Computed values

amorphous SiO2 with 4.1 OH per nm², intact adsorbed pyrrole, coverage 0.69 per nm² | r2SCAN on r2SCAN+rVV10 geometries (remark: one small patch, and a learned potential made the glass; the surface is metastable, as it has a lower form) | change in vacuum level on adsorption (after minus before): 0.17 eV
amorphous HfO2 with 6.7 OH per nm², intact adsorbed MoOCl4, coverage 0.84 per nm² | r2SCAN on r2SCAN+rVV10 geometries (remark: one small patch, and a learned potential made the glass; at best metastable, as a reacted form is lower; a bond of the surface opens) | change in vacuum level on adsorption (after minus before): 0.67 eV